First-principles data

InGaZnO4 (P2/m), Ga on Zn's site next to a vacancy of Zn, Ga and Zn ordered in rows, charge 0, spin 1/2, about Cs symmetry, nucleus: In with 6 O at 2.12 to 2.22 Å, 2.22 Å from the atom with the most spin by PBEsol on HSE06 geometries (remark: this charge is never the stable one) => C_Q(¹¹⁵In) 146 MHz, atomic spin population (Voronoi partitioning) -0.003 electrons
AlSb (F-43m), Si on Sb's site, charge -1, no free-carrier scattering, 1e20 defects/cm³ by r2SCAN + T-matrix and Boltzmann transport (remark: this method missed its lab check on dopants that give free carriers; the defect's scattering is probably a little low) => κ_ph at T = 200 K 45.1 W/(m K), κ_ph at T = 400 K 25.1 W/(m K), κ_ph at T = 600 K 17.3 W/(m K)
amorphous SiO₂ bearing 4.1 OH groups per square nanometer, adsorbed product of the step O-H* + (O)2HfCl2* → (O)3HfCl* + HCl (earlier: HfCl4 binds at O-H and loses Cl as HCl, then the grafted group loses Cl as HCl to another O-H), θ = 0.69 nm⁻² by r2SCAN on r2SCAN+rVV10 geometries (remark: one small patch, and a learned potential made the glass; the surface is metastable, as it has a lower form; the product may have lower forms) => E_vac(with adsorbate) − E_vac(without adsorbate) 0.05 eV
CO₂ on the bare copper (111) surface, non-dissociative adsorption, θ = 1.14 nm⁻² by r2SCAN+rVV10 => minimum non-bonding separation of adsorbate O from surface Cu 3.10 Å, largest change in C–O bond distance upon adsorption 0.002 Å
amorphous In-Ga-Zn-O (In:Ga:Zn = 1:1:4), Zn atom (bonded to 4 O and 1 H; to 5 O without the defect; 1.79 Å from the defect) at an O vacancy holding one H (charge +1; as H on metal; the missing O was bonded to 4 Zn; nearest metals Zn at 1.9 Å, Zn at 2.1 Å, Zn at 2.4 Å, Zn at 2.8 Å and Zn at 2.9 Å) by HSE06 on r2SCAN geometries (remark: such values missed their lab check; a learned potential made the glass) => C_Q(⁶⁷Zn) -9.3 MHz
amorphous HfO2 with 6.7 OH per nm², reaction O-H* + HfCp(NMe2)3 → O-Hf(C5H5)(NMe2)2* + HNMe2 (HfCp(NMe2)3 = (cyclopentadienyl)tris(dimethylamido)hafnium) at a full inhibitor layer of butylamine (bound by BuNH2 + OH* → C4H10N* + H2O; 4.2 per nm²), 1.19 nm² cell by optB88-vdW//r2SCAN+rVV10 (remark: not checked against measurements; a surface atom is drawn up, over an unknown barrier; one patch of a glass that a learned potential made; the separated products may be too high) => reaction energy to the fully separated products, referenced to the separated reactants 1.45 eV
adsorbate-free Cu(111) against model SiOCH (methylated a-SiO₂, 2.8 Si-bound CH₃ and 1.4 OH per square nanometre), initial uptake of (2,4-dimethylpentadienyl)(ethylcyclopentadienyl)ruthenium after the inhibitor bis(dimethylamino)dimethylsilane (100 Pa; a layer with a one-molecule gap in each cell wherever it stays, which leaves SiOCH with none), under 10 Pa of precursor by transition-state theory on r2SCAN+rVV10 (no better than guessing on published processes) (remark: this method missed its lab check on sticking probabilities; first steps on ideal surfaces, not a film's selectivity; one patch of a glass that a learned potential made; the limits are for a further step that takes 1 s or no time; the slab may have a lower form; this approach missed its lab check on selectivity; uptake on Cu(111) may be too high; uptake on SiOCH may be too low) => lower estimate of log10 of the relative uptake rate, Cu(111) vs. SiOCH, at T = 150 °C 8.6, upper bound of log_10(r_Cu(111)/r_SiOCH), r = uptake rate, at 150 °C 10.1
MgBr(OH)(g) dissociating to MgBr(g) and OH(g) by ωB97M-V//ωB97X-D3(BJ) (remark: not checked against measurements) => BDE(0 K) 4.64 eV
ordered Sc₀.₁₂₅Al₀.₈₇₅N (No. 8), Ni interstitial, chemically ordered alloy by r2SCAN (remark: a lower state may be missing) => no. of unpaired electrons for defect charge +3 1, no. of unpaired electrons for defect charge +2 2, no. of unpaired electrons for defect charge +1 1, no. of unpaired electrons for defect charge 0 0.0, no. of unpaired electrons for defect charge -1 1, no. of unpaired electrons for defect charge -2 0.0
β-Si₃N₄(0001) surface terminated with 6.0 NH₂ and 6.0 NH per nm², band of the symmetric N-H stretch of weakly hydrogen-bonded NH2 bonded to Hf and Si (one mode per cell) at the reacting site after the step N-HfCl3* + NH3 → N-HfCl2(NH2)* + HCl (earlier: HfCl4 binds at N-H and loses Cl as HCl), 1.5 nm² supercell by rev-vdW-DF2 (remark: such values missed their lab check in r2SCAN+rVV10; the product may have lower forms) => vibrational frequency in the harmonic approximation 3379 cm⁻¹
β-Ga₂O₃ (C2/m) with substitutional F_O at a concentration of 1.6×10²¹ cm⁻³ (2.78% of O sites), periodic array of neutral dopants, site beside 3 Ga (1 of them tetrahedral), at the undoped r2SCAN lattice, site symmetry m by r2SCAN (remark: not checked against measurements; another form is close in energy, and other methods may prefer it) => average F nearest-neighbor distance 2.084 Å, smallest first-neighbour distance around fluorine 1.935 Å, maximum nearest-neighbor (NN) distance d_max of F 2.159 Å, displacement of the F atom from its ideal lattice site 0.11 Å, ⟨d_NN⟩ of the replaced atom in the pure host 1.909 Å, mean linear eigenstrain of the cell 0.400 %
wurtzite AlN with Ca on 16.7% of the cation sites and Si on 16.7% of the cation sites, stress-free, one quasi-random Al32Ca8Si8N48 cell by HSE06 (remark: this method missed its lab check) => theoretical energy gap (counting any defect levels) 3.7 eV